{"compound": "BeS3Se2Zn4", "space_group": "R3m", "method": "LAK", "electron band mass [m_e]": 0.22}